{"formula": "reaction Ru(cymene)(chd)* → Ru(chd)* + cymene* on Ru(0001) precovered with 5.0 O per nm²", "case": "1.59 nm² cell, chd: 1,3-cyclohexadiene, cymene: p-cymene", "xc": "rev-vdW-DF2", "remark": "this method missed its lab check on clean surfaces' barriers; any barrier to entering the layer is left out; DFT didn't follow the whole path", "transition-state energy referenced to the vapour-phase reactant [eV]": -0.51}
{"formula": "amorphous In-Ga-Zn oxide (In:Ga:Zn = 3:1:1)", "case": "In atom (bonded to 5 O and 1 H; to 6 O without the defect; 2.32 Å from the defect) at an O vacancy holding one H (charge +1; as H on metal; the missing O was bonded to 2 In, 1 Ga and 1 Zn; nearest metals Ga at 1.8 Å, Zn at 2.3 Å, In at 2.6 Å, In at 2.9 Å and In at 3.1 Å)", "xc": "LAK on r2SCAN geometries", "remark": "such values missed their lab check, which had only other elements; a learned potential made the glass", "¹¹⁵In nuclear quadrupole coupling constant (C_Q) [MHz]": -260}
{"formula": "F-terminated Ge(100)-(2×1) (one F per dimer atom)", "case": "etch step (*Ge)2(*GeF)GeF + H2O(g) → (*Ge)2GeF(OH) + *GeHF (H2O breaking the Ge-Ge dimer bond), periodic slab with a lateral area of 1.28 nm²", "xc": "transition-state theory on HSE06-D3(BJ)//r2SCAN+rVV10 with a ωB97M-V cluster correction", "remark": "r2SCAN+rVV10 missed its lab check on barriers", "log10 of the elementary-step rate per free surface site in s⁻¹ from the gas at p = 1 Torr and T = 250 °C": 0.2, "log10 of the elementary-step rate per free surface site in s⁻¹ from the gas at p = 1 Torr and T = 600 °C": 1.1, "decadic logarithm of the barrier-crossing rate constant in s⁻¹ from the adsorbed state at 25 °C": -1.5, "decadic logarithm of the barrier-crossing rate constant in s⁻¹ from the adsorbed state at 250 °C": 4.4, "decadic logarithm of the barrier-crossing rate constant in s⁻¹ from the adsorbed state at 600 °C": 7.6}
{"formula": "InAlP₂ (space group P-4m2) with 12.5% of the Al atoms replaced by Be (1.4×10²¹ cm⁻³)", "case": "atomically ordered alloy, neutral dopants on a regular lattice, r2SCAN cell of the dopant-free crystal, SOC off", "xc": "TASK on r2SCAN geometries", "remark": "the same calculation in HSE06 missed its lab check; the band edge that is followed isn't the host's outermost in this method", "calculated ΔEg on doping (host-like band edges) [eV]": -0.009}
{"formula": "Si_Hf defect near the interface between amorphous HfO₂ and the amorphous SiO₂ beneath it", "case": "0.3 Å into the amorphous HfO2 from interface 2, at a site bonded to 7 O, Fermi level at the VBM of amorphous HfO2, against Si and hcp Hf", "xc": "r²SCAN", "remark": "one site in one model; not checked against measurements", "formation energy (q = -2) [eV]": 11.45}
{"formula": "wurtzite GaN alloyed with Be and Ti at 16.7% and 16.7% of the cation sites, respectively", "case": "0 GPa, one Ga₃₂Be₈Ti₈N₄₈ quasirandom supercell, lowest of the unconstrained ferroelectric switching paths found, 48 formula units", "xc": "r2SCAN+rVV10", "remark": "not checked against measurements", "switching barrier Eb [meV per formula unit]": 94.5}
{"formula": "non-crystalline In-Ga oxide of metal composition In:Ga = 1:2", "case": "O atom (of a hydroxyl; neighbours Ga at 1.93 Å (which has 5 O), In at 2.41 Å (7 O); H at 0.971 Å; 0.97 Å from the defect) at interstitial H (charge +1; as a hydroxyl; nearest metals Ga at 2.3 Å, In at 2.7 Å, Ga at 3.1 Å, In at 3.3 Å and Ga at 3.3 Å), spectrum broadened by 1 eV, photon energies calibrated using the experimental ZnO peak", "xc": "r2SCAN with half a core hole", "remark": "such values missed their lab check; a learned potential made the glass", "X-ray absorption onset E_onset at the O K edge (0.25 Mb criterion) [eV]": 534.14, "O K-edge XAS centroid (528–548 eV) [eV]": 539.75, "O K-edge XANES peak energy (peak 1 of 3) [eV]": 536.9, "position of the 2nd of 3 oxygen K-edge absorption peaks [eV]": 539.2, "position of the 3rd of 3 oxygen K-edge X-ray absorption peaks [eV]": 546.2}
{"formula": "ZnS", "sg": "F-43m", "case": "Sc on Zn's site at the intrinsic stacking fault on (111), charge +1", "xc": "HSE06 on r2SCAN geometries", "remark": "not checked against measurements", "dopant segregation energy at the site closest to the fault plane, taken from the side of the polar fault with the lower dopant energy, negative values meaning segregation is favored [eV]": -0.046}